Calculated properties

compound & system & theory & shortest adsorbate–surface O–Ti distance [Å] \\
\hline
atomic O adsorbed on bare TiN(111), ending in Ti & areal density of adsorbates: 1.08 nm⁻² & vdW-DF2 & 2.00 \\